{"formula": "ScCu2InO4", "sg": "C2/m", "case": "(010) surface, 8.1 Å film", "xc": "PBEsol", "remark": "doubtful: it includes the strain energy of another functional's geometry", "γ_surf [J/m2]": 1.06}